Computed values

MnCoGe (P6_3/mmc, no. 194), -2.25% axial strain along [11-20] at fixed cross-section by DFT (PBEsol) → net magnetic moment 0.91 μB/atom; vs observed: unstrained MnCoGe (Ni2In type, P63/mmc): saturation moment per atom 0.92 μB
CrCd3 (Pm-3m, no. 221) by r2SCAN meta-GGA (remark: not the ground state) → net magnetic moment 1.02 μB/atom
Zr5CrN6 (C2/m) by DFT (PBEsol) (remark: not the ground state) → net magnetic moment 0.22 μB/atom
MnGa2 (I4/mmm, no. 139) by DFT-LDA → net magnetic moment 0.31 μB/atom
B19 TiAu (Pmma), at 2.5 GPa by r2SCAN meta-GGA (remark: doubtful) → net magnetic moment 0.54 μB/atom
ScTi2Cr3 (P4/mmm, no. 123), (001) biaxial strain, ε = +2.4% by DFT (PBEsol) (remark: doubtful) → net magnetic moment 0.00 μB/atom
BiVCl6 (R-3, no. 148), uniaxial strain ε = -1% along [0001] by HSEsol → net magnetic moment 0.25 μB/atom
Rh2CoSi (I4/mmm, no. 139) by DFT-LDA → net magnetic moment 0.46 μB/atom
CuAgIrBr6 (R3, no. 146), (0001) biaxial strain, ε = +2.4% by optPBE-vdW (remark: doubtful: the smearing may have much effect on the result) → net magnetic moment 0.10 μB/atom
CrCo5Cu2 (I4/mmm, no. 139) by BEEF-vdW (remark: doubtful) → net magnetic moment 0.57 μB/atom
Sc2CrAu9 (P4/mmm, no. 123) by LAK → net magnetic moment 0.39 μB/atom
alpha-Sr2VO4 (I4/mmm, no. 139), (100) biaxial strain, ε = -0.5% by HSE06 hybrid DFT → net magnetic moment 0.14 μB/atom
ScCrO4 (Cmcm, no. 63) by LAK → net magnetic moment 0.17 μB/atom
IrSi4O10 (P4/ncc, no. 130), at the lattice parameters of CoSi4O10 by HSE06+D3 → net magnetic moment 0.20 μB/atom
Ca3HfMn2O9 (P-3m1) by PBEsol+SOC → net magnetic moment 0.00 μB/atom
CuSnO2 (C2/m, no. 12) by LDA+U → net magnetic moment 0.00 μB/atom